Computed values

* pristine (001) facet of monoclinic-phase WO3, ordered monolayer of the phosphonic acid C11H23O3P (R-PO(OH)2 → RPO3H* + H*, R = undec-10-enyl, H* on a surface anion): optB88-vdW on rev-vdW-DF2 geometries (remark: this kind of calculation missed its lab check; at one density or more, protons moved, so the layer isn't quite the equation's product) energetically most favourable coverage on a per-molecule basis, of 1.84 and 3.69 3.69 molecules/nm²
* rutile SnO2, clean (110) surface, ordered monolayer of the thiol C11H24OS (R-SH → RS* + H*, R = 11-hydroxyundecyl, H* on a surface anion): optB88-vdW on rev-vdW-DF2 geometries (remark: this kind of calculation missed its lab check; sensitive to the slab's thickness) surface density that minimises the energy per adsorbed molecule (2.33, 3.11 and 4.66 compared) 2.33 molecules/nm²
* bare AlN(10-10), ordered monolayer of the phosphonic acid C6H7O3P (R-PO(OH)2 → RPO3H* + H*, R = phenyl, H* on a surface anion): r2SCAN+rVV10 on rev-vdW-DF2 geometries (remark: this kind of calculation missed its lab check; at one density or more, protons moved, so the layer isn't quite the equation's product; at one density or more, the molecules pull a cation off the surface, and may etch it) surface density that minimises the energy per adsorbed molecule (2.59, 3.24 and 4.32 compared) 3.24 molecules/nm²
* bare RuAl(110), ordered monolayer of the amine C10H6F17N (R-NH2 → RNH2*, R = 1H,1H,2H,2H-perfluorodecyl): optB88-vdW on rev-vdW-DF2 geometries (remark: this kind of calculation missed its lab check; r2SCAN+rVV10's magnetism here may be an artefact) surface density that minimises the energy per adsorbed molecule (2.28, 2.66 and 3.19 compared) 2.28 molecules/nm²
* bare Al(111) surface, ordered monolayer of the carboxylic acid C7H5F9O2 (R-COOH → RCOO* + ½ H2, R = 1H,1H,2H,2H-perfluorohexyl): rev-vdW-DF2 (remark: this kind of calculation missed its lab check) surface density that minimises the energy per adsorbed molecule (2.42, 2.9 and 3.63 compared) 3.63 molecules/nm²
* pristine (001) facet of monoclinic-phase ZrO2, ordered monolayer of the phosphonic acid C12H27O3P (R-PO(OH)2 → RPO3H* + H*, R = dodecyl, H* on a surface anion): optB88-vdW on rev-vdW-DF2 geometries (remark: this kind of calculation missed its lab check; at one density or more, includes a rearrangement of the surface; at one density or more, protons moved, so the layer isn't quite the equation's product) energetically most favourable coverage on a per-molecule basis, of 2.48 and 3.73 2.48 molecules/nm²
* bare Ag(111) surface, ordered monolayer of the sulfonic acid C10H5F17O3S (R-SO3H → RSO3* + ½ H2, R = 1H,1H,2H,2H-perfluorodecyl): BEEF-vdW on rev-vdW-DF2 geometries (remark: this kind of calculation missed its lab check) surface density that minimises the energy per adsorbed molecule (2.32, 2.78 and 3.47 compared) 3.47 molecules/nm²
* bare Ni(111) surface, ordered monolayer of the phosphonic acid C12H11O3P (R-PO(OH)2 → RPO3H* + ½ H2, R = biphenyl-4-yl): r2SCAN+rVV10 on rev-vdW-DF2 geometries (remark: this kind of calculation missed its lab check) surface density that minimises the energy per adsorbed molecule (3.21, 3.85 and 4.81 compared) 3.85 molecules/nm²
* wurtzite ZnO, clean (10-10) surface, ordered monolayer of the sulfonic acid C10H5F17O3S (R-SO3H → RSO3* + H*, R = 1H,1H,2H,2H-perfluorodecyl, H* on a surface anion): rev-vdW-DF2 (remark: this kind of calculation missed its lab check) surface density that minimises the energy per adsorbed molecule (1.99, 2.39 and 2.98 compared) 2.98 molecules/nm²
* bare Mo(110) surface, ordered monolayer of the carboxylic acid C8H8O2 (R-COOH → RCOO* + ½ H2, R = benzyl): r2SCAN+rVV10 on rev-vdW-DF2 geometries (remark: this kind of calculation missed its lab check; at one density or more, a carboxylate has bent over, and binds through its carbon too) surface density that minimises the energy per adsorbed molecule (3.58, 4.09 and 4.77 compared) 3.58 molecules/nm²
* bare (100)-oriented TiN surface, ordered monolayer of the sulfonic acid C10H5F17O3S (R-SO3H → RSO3* + ½ H2, R = 1H,1H,2H,2H-perfluorodecyl): r2SCAN+rVV10 on rev-vdW-DF2 geometries (remark: this kind of calculation missed its lab check) surface density that minimises the energy per adsorbed molecule (2.8, 3.2 and 3.74 compared) 3.74 molecules/nm²
* bare Pt(111) surface, ordered monolayer of the sulfonic acid C12H26O3S (R-SO3H → RSO3* + ½ H2, R = dodecyl): optB88-vdW on rev-vdW-DF2 geometries (remark: this kind of calculation missed its lab check; at one density or more, includes a rearrangement of the surface) surface density that minimises the energy per adsorbed molecule (3.75, 4.28 and 5 compared) 3.75 molecules/nm²